Calculations on interstitial Ag in A-type lanthanum(III) oxide with r²SCAN yield a distance from the Ag atom to its nearest neighbour, O (charge +3) of 2.28 Å, a distance from the Ag atom to its nearest neighbour, O (charge +2) of 2.26 Å, a distance from the Ag atom to its nearest neighbour, O (charge +1) of 2.43 Å and a distance from the Ag atom to its nearest neighbour, O (charge -1) of 2.54 Å.
Calculations on Ag on In's site in bixbyite In2O3 (space group Ia-3) (on the 24d site with 6 O neighbours at a mean 2.19 Å) with HSE yield a distance from the Ag atom to its nearest neighbour, O (charge +2) of 1.98 Å, a displacement of the Ag atom from the lattice site (charge +2) of 0.09 Å, a distance from the Ag atom to its nearest neighbour, O (charge +1) of 2.00 Å, a displacement of the Ag atom from the lattice site (charge +1) of 0.06 Å, a distance from the Ag atom to its nearest neighbour, O (charge 0) of 1.98 Å and a displacement of the Ag atom from the lattice site (charge 0) of 0.16 Å.
With HSE, we obtain for an Ag-for-Zr substitution in polar orthorhombic zirconium oxide a distance from the Ag atom to its nearest neighbour, O (charge +1) of 1.99 Å, a displacement of the Ag atom from the lattice site (charge +1) of 0.25 Å, a distance from the Ag atom to its nearest neighbour, O (charge 0) of 2.00 Å, a displacement of the Ag atom from the lattice site (charge 0) of 0.28 Å, a distance from the Ag atom to its nearest neighbour, O (charge -1) of 1.99 Å and a displacement of the Ag atom from the lattice site (charge -1) of 0.24 Å.
With r²SCAN, we obtain for interstitial Ag in β-gallia a distance from the Ag atom to its nearest neighbour, O (charge +3) of 1.89 Å, a distance from the Ag atom to its nearest neighbour, O (charge +2) of 1.96 Å and a distance from the Ag atom to its nearest neighbour, O (charge +1) of 2.02 Å.
With r²SCAN, we obtain for interstitial Ag in low quartz (silicon dioxide) a distance from the Ag atom to its nearest neighbour, O (charge +2) of 2.09 Å, a distance from the Ag atom to its nearest neighbour, O (charge +1) of 2.24 Å and a distance from the Ag atom to its nearest neighbour, Si (charge -1) of 2.38 Å.
Calculations on interstitial Ag in ferroelectric orthorhombic hafnium dioxide with DD-RSH-CAM (remark: this charge state isn't settled) yield a distance from the Ag atom to its nearest neighbour, O (charge -3) of 2.32 Å.
Calculations on interstitial Ag in alpha-Al2O3 (space group R-3c) with HSE yield a distance from the Ag atom to its nearest neighbour, O (charge -1) of 2.20 Å.
Calculations on interstitial Ag in MgO (space group Fm-3m) with r²SCAN yield a distance from the Ag atom to its nearest neighbour, O (charge +3) of 1.90 Å, a distance from the Ag atom to its nearest neighbour, O (charge +2) of 1.93 Å, a distance from the Ag atom to its nearest neighbour, O (charge +1) of 2.02 Å, a distance from the Ag atom to its nearest neighbour, O (charge 0) of 2.18 Å and a distance from the Ag atom to its nearest neighbour, Mg (charge -1) of 2.26 Å.